First-principles data

crystal  functional  remark  result
Pb(111) on Sn-ended SrSnO3(010) (orthorhombic perovskite structure)  r2SCAN+rVV10  this method failed a lab check: a work of adhesion's change between two substrates  work of separation 0.86 J m⁻²; work of adhesion (capped at twice the metal surface energy) 0.86 J m⁻²; contact angle (CA) 33 deg
Pnma MoO3(100) on Pm-3m Mg3NF3(100)  r2SCAN+rVV10 with HSE06 band edges  -  valence band offset (film relative to the substrate) -1.52 eV; conduction band offset (film relative to the substrate) -3.80 eV